formula; system; method; remark; highest harmonic wavenumber of H [cm-1]; Bader charge of H [e]
H_O in a-InZnO (In:Zn = 2:1); charge -1, H coordinated by Zn at 1.66 Å and In at 1.85 Å, nearest-neighbour O of H at 2.36 Å; r2SCAN; "a learned potential made the glass; this method's wavenumbers just missed their lab check"; 1489; -0.42
O vacancy filled by one H in amorphous In-Ga-Zn oxide, In:Ga:Zn atomic ratio 2:1:2; charge -1, H coordinated by Ga at 1.58 Å and Zn at 1.89 Å, nearest-neighbour O of H at 2.71 Å; r2SCAN; "a learned potential made the glass; this method's wavenumbers just missed their lab check"; 1808; -0.43
hydrogen interstitial (H_i) in a-InGaZnO4 quenched at a rate of 270 K/ps; charge: -1, H–In bonds: 1.85 Å and 1.93 Å, nearest O to H: 2.48 Å; r2SCAN; "a learned potential made the glass; this method's wavenumbers just missed their lab check"; 1598; -0.47
H_O in a-InWO (In:W = 14:1); charge state +1, H–W bond 1.88 Å, H–In bonds 2.05 and 2.27 Å, shortest H–O distance 2.43 Å; r2SCAN; "a learned potential made the glass; this method's wavenumbers just missed their lab check"; 1549; -0.50